Calculated properties

When Sc2MnRu2Sn in P-3m1 is calculated with v2-sregTM, the net magnetization is 0.48 Bohr magnetons per atom.
We ran DD-RSH-CAM on CsKGaCl5 in Imm2, #44 and found that its calculated bandgap is 7.35 eV.
When BaCa2S3 in Immm is calculated with DFT-LDA (remark: doubtful: it includes the strain energy of another functional's geometry), the E_form is -2.26 eV per atom.
We ran vdW-DF2 on MgCd2SSe2 in Cmc21, #36 and found that its hole conductivity effective mass (directional harmonic mean) is 0.345 m_0.
When NaBiHf2O6 in R3, #146 (under uniaxial strain of +1% in the [11-20] direction) is calculated with HSE06 hybrid DFT, the calculated direct band gap is 4.495 eV.
We ran r2SCAN0 on In2Al2As3Bi in Amm2, #38 and found that its calculated bandgap is 0.66 eV.
When BaCaZnTe3 in Cmcm, #63 is calculated with GGA-PBEsol, the static relative permittivity is 14.7.
We ran SG4 on Si in Ia-3 (+3% uniaxial strain along [001]) (remark: doubtful: differences from other cells or methods may come from unequal k-meshes, smearings or other settings; without LO-TO splitting) and found that its highest Γ-point phonon frequency is 462 cm⁻¹. In experiments on unstrained Si (Fd-3m), the highest zone-centre phonon is 520 cm⁻¹ (Raman scattering).
When CdSe in P42/mnm, #136 (shear strain of +1.2% between the [110] and [001] directions) is calculated with WC, the E_strained − E_unstrained is 0.128 meV atom⁻¹ and the shear stress σs is 0.110 GPa.
We ran r2SCAN meta-GGA on ZrSn3S6Se2 in R-3m (on the lattice of TiSn3S6Se2) and found that its ⟨dNN⟩ is 2.594 Å and its mean bond length between the Zr site and its 6 nearest neighbours is 2.572 Å.
We ran r2SCAN meta-GGA on ZnScGaSe2STe in P1, #1 and found that its static relative permittivity is 10.0.
When Ca3PBr3 in Pm-3m, #221 (under uniaxial strain of -1% in the [001] direction) is calculated with DFT-LDA, the E_strained − E_unstrained is 0.919 meV atom⁻¹ and the applied uniaxial stress (σ > 0 for tension) is -1.129 GPa.
We ran GGA-PBEsol on BeCd2Te3 in Cmc21, #36 and found that its V/N is 29.4 Å3/atom.
We ran GGA-PBEsol on MnCoTe in F-43m, #216 (remark: without LO-TO splitting) and found that its highest Γ-point phonon frequency is 253 cm⁻¹.
We ran r2SCAN meta-GGA on anticotunnite Li2O (under uniaxial strain of +1.6% in the [100] direction) and found that its calculated direct band gap is 6.765 eV.
We ran rev-vdW-DF2 on BaNa2Mg in Fm-3m, #225 and found that its electronic DOS in a window of about ±0.2 eV centered on the Fermi energy is 0.842 states/eV per atom and its Fermi velocity averaged over the Fermi surface is 4.169 10⁵ m/s.
When Sc3LaAl8 in P3m1, #156 is calculated with GGA-PBEsol, the incompressibility is 83 GPa.
We ran GGA-PBEsol on K5RbTe2F2 in I4/mmm, #139 and found that its static relative permittivity is 9.6.
We ran HSE06 hybrid DFT on BaSr2HfSn2O9 in P3m1, #156 (remark: doubtful) and found that its hole conductivity effective mass (directional harmonic mean) is 1.125 m_0.
When CsMgAgSe2 in Cmme, #67 is calculated with HSEsol, the calculated bandgap is 2.97 eV.
When MgZn2Al2O6 in R3m, #160 is calculated with GGA-PBEsol, the calculated direct band gap is 2.184 eV.
When K2AgIrCl6 in P-3m1 (+0.5% uniaxial strain along [1-100]) is calculated with MACE-MPA-0 (machine-learned potential) (remark: without LO-TO splitting), the highest Γ-point phonon frequency is 299 cm⁻¹.
When LiInMn2Sn2 in Imma, #74 is calculated with BEEF-vdW, the electronic DOS in a window of about ±0.4 eV centered on the Fermi energy is 0.602 states/eV per atom and the largest local magnetic moment (spin contribution) is 3.438 μ_B.
When Si3As4 in Fd-3m, #227 is calculated with MS1, the E_form is 0.20 eV per atom.